Calculated properties

LaBrI2 (space group Cmcm, #63) | B3PW91 | calculated energy gap: 3.73 eV
BiAsSe3 (space group R3m, #160), under 3 GPa pressure | DFT-LDA (remark: without LO-TO splitting) | highest optical phonon frequency at Γ: 224 1/cm
Ba2Sr3Pd (space group Immm), -2.4% biaxial strain in the (001) plane, other dimensions held | AM05 | density of states N(E) averaged over approximately EF ± 0.2 eV: 0.944 states/eV per atom
HfMoSn2S8 (space group C2/m), +1.5% biaxial strain in the (010) plane | optB88-vdW | density of states N(E) averaged over approximately EF ± 0.4 eV: 0.467 states/eV per atom | strain energy: 2.615 meV atom⁻¹ | mean in-plane stress σ∥ (positive = tensile): 1.214 GPa
Ba2MgCdAu4Zn4 (space group C2/m, #12) | HSE06 hybrid DFT | calculated energy gap: 0.00 eV
YPtP2 (space group I-4m2) | r2SCAN meta-GGA | room-temperature resistivity: 29.8 μΩ·cm
Cu2S (space group Pn-3m) | DFT-LDA | lowest zone-centre optic mode frequency (negative when imaginary): -52.91 1/cm
ZrCo2P2 (space group P-3m1, #164), under 3 GPa pressure | r2SCAN meta-GGA | lattice constant a: 3.625 Å | cell length c: 6.019 Å | crystal density: 6.572 g/cm3 | average distance from each atom to its closest neighbor: 2.262 Å | shortest Co–neighbor distance in the first coordination shell: 2.162 Å | distance from cobalt to the furthest atom in its first coordination sphere: 2.181 Å
Ba2BiTaO6 (space group R-3, #148), -1% (10-10) biaxial strain | PET-OMat-S (machine-learned potential) | volume: 16.1 Å^3/atom
Ca2CuO3 (space group Immm, #71), uniaxial strain ∥ [001]: +1.5% | DFT (PBEsol) | lowest zone-centre optic mode frequency (negative when imaginary): 160.1 1/cm
Ta2NbMo3 (space group R-3m, #166) | LAK | density of states N(E) averaged over approximately EF ± 0.2 eV: 0.581 states/eV per atom
MgHfAs2 (space group C2/m) | MS-B86bl | volume: 20.6 Å^3/atom
Pb5Se4Te (space group R-3m, #166), under 8 GPa pressure | DFT (PBEsol) (remark: without LO-TO splitting) | highest optical phonon frequency at Γ: 170 1/cm
AgCuAl2 (space group Cmme, #67) | r2SCAN meta-GGA | crystal density: 6.311 g/cm3 | average distance from each atom to its closest neighbor: 2.635 Å | lattice constant a: 5.721 Å | unit-cell parameter b: 7.733 Å | cell length c: 5.362 Å | mean distance between the silver site and the 14 closest atoms: 2.916 Å
Pd3Ag (space group Pm-3m) | r2SCAN+D3(BJ)-ATM | volume: 15.3 Å^3/atom
N (space group Immm, #71), under 4.5 GPa pressure | r2SCAN+D4 | volume: 14.0 Å^3/atom
Ti2BTe (space group R-3m, #166) | HSE06 hybrid DFT | volume: 16.0 Å^3/atom
CdZn2SeTe2 (space group P2, #3), uniaxial strain ∥ [010]: +1.2% | HSE06 hybrid DFT | volume: 26.1 Å^3/atom
BaSr (space group P63/mmc) | PET-MAD-S 1.6 (machine-learned potential) | volume: 59.8 Å^3/atom
RbK2LaBr6 (space group R3, #146) | MACE-MPA-0+D3(BJ) (machine-learned potential) | volume: 40.9 Å^3/atom
Fe2B (space group C2/m, #12) | DFT (PBEsol) (remark: without LO-TO splitting) | highest optical phonon frequency at Γ: 703 1/cm
Li2PbGeS3Se (space group Cm), +2% biaxial strain in the (010) plane | DFT-LDA | volume: 21.0 Å^3/atom
Mg2AlGa3O8 (space group R-3m) | MACE-MPA-0+D3(BJ) (machine-learned potential) | bulk modulus K: 173 GPa
AgCr2BiBr8 (space group I422, #97) | DFT (PBEsol) (remark: not the ground state) | E_f: -0.61 eV/atom
HgZnSe2 (space group Cm, #8), under 2 GPa pressure | PET-MAD-S 1.6 (machine-learned potential) (remark: without LO-TO splitting) | highest optical phonon frequency at Γ: 226 1/cm
Pb2MgSSe2 (space group Imm2, #44), uniaxial strain ∥ [100]: +0.75% | r2SCAN meta-GGA | distance from sulfur to the furthest atom in its first coordination sphere: 3.104 Å | mean lateral strain ε_lat: -0.210 %
CdHg2ZnS4 (space group Cm, #8) | Stillinger-Weber (force field) | volume: 23.6 Å^3/atom
Pt6Cd3Ag (space group Pm, #6) | r2SCAN meta-GGA | longitudinal wave velocity of the polycrystalline aggregate: 3.935 km s⁻¹ | transverse acoustic velocity vT in polycrystalline form: 1.788 km s⁻¹ | Debye temperature from elastic constants: 236.3 K
Zr2MnRh (space group P4/mmm, #123) | DFT (PBEsol) (remark: doubtful: it relaxed to a cell whose proportions differ from the given one's by over 8%) | density of states N(E) averaged over approximately EF ± 0.4 eV: 0.503 states/eV per atom
Sn2Si2CGe3 (space group Amm2, #38) | HSE06 hybrid DFT (remark: without LO-TO splitting) | highest optical phonon frequency at Γ: 544 1/cm
stannite-type Cu2MnSnSe4, -1% (001) biaxial strain | optB88-vdW | density of states N(E) averaged over approximately EF ± 0.2 eV: 0.142 states/eV per atom | near-EF spin polarization: 16.74 % | largest local spin magnetic moment μ_spin: 4.100 μ_B
Ti5Te (space group Cmmm, #65) | SG4 | E_f: -0.25 eV/atom